Calculated properties

| Crystal | Case | Functional | Remark | E_TS − E_IS, with the reactants adsorbed separately as the initial state [eV] |
|---|---|---|---|---|
| reaction Rh(EtCp)(cod)* + O* → Rh(cyclo[CH2CH2CHCHCH2CHCHCH])(EtCp)* + OH* on Rh(100) | cod: 1,5-cyclooctadiene | r2SCAN+rVV10//rev-vdW-DF2 | the same calculation in rev-vdW-DF2 missed its lab check; an adsorbed state has a lower form, perhaps behind a barrier; a lower path, on which other bonds change too, may exist | 1.58 |
| reaction Ir(EtCp)(chd)* + O* → Ir(cyclo[C(CH2CH2)CHCHCHCH])(chd)* + OH* on Ir(100) | chd: 1,3-cyclohexadiene | RPBE//rev-vdW-DF2 | an adsorbed state has a lower form, perhaps behind a barrier | 1.78 |